{"formula": "Sn₂GeSi₃N₈", "sg": "Pm, #6", "xc": "MACE-MPA-0 (machine-learned potential)", "V/N [Å3/atom]": 12.7}
{"formula": "wurtzite mercury selenide(112̄0) surface", "case": "8.7 Å slab", "xc": "DFT-PBEsol", "E_vac − E_CBM [eV]": 4.68}
{"formula": "HfZr₂N₃", "sg": "P3̄m1, #164", "case": "O_N center (site 4 of 4), 1/18 substitution", "xc": "SevenNet-l3i5 (machine-learned potential)", "substitution energy E_sub [eV]": -1.79}
{"formula": "CoNi₂Si₆(101̄0) surface", "sg": "P3̄m1, #164", "case": "9.9 Å slab", "xc": "DFT-PBE", "E_surf [J/m²]": 1.51}
{"formula": "NbWSe4", "sg": "Pmmn", "xc": "PBE+D3(BJ)", "density of states within about 0.4 eV of the Fermi energy [states/eV per atom]": 0.460}
{"formula": "MgCdZnO₃(100) surface", "sg": "Imm2, #44", "case": "10.0 Å slab", "xc": "DFT (LDA)", "VBM depth below vacuum [eV]": 5.92}
{"formula": "NiCu₂(100) surface", "sg": "C2/m, #12", "case": "3.8 Å slab", "xc": "SevenNet-l3i5 (machine-learned potential)", "E_surf [J/m²]": 1.71}
{"formula": "hafnia", "sg": "P4₂/nmc, #137", "xc": "PBE0", "theoretical VBM–CBM gap [eV]": 6.93, "measured": "HfO2 (phase not stated): band gap 6.0 eV (gate dielectric)"}